DFT results

We ran r²SCAN+SOC on the Zn_Au defect in AuPd8Ca3 (No. 160) (1/4 substitution) (remark: doubtful: it includes the strain energy of another functional's geometry) and found that its substitution energy is -0.04 eV. When Ni5Pt2Fe2 (No. 12) is calculated with r2SCAN, the net moment is 1.17 μB/atom. When the Ru_Al^{0} defect (10-fold site) in Al4PtRu (No. 166) (supercell size: 24 atoms) is calculated with PBEsol, the density of states within about 0.4 eV of the Fermi level is 0.575 states/eV per atom. We ran r2SCAN on the Bi_Cd defect in CdCa2AsSb (No. 36) (1/6 substitution) (remark: doubtful: the result may have an error that comes from the set-up or the analysis) and found that its mean distance from the doped site to its 4 nearest neighbours is 3.034 Å.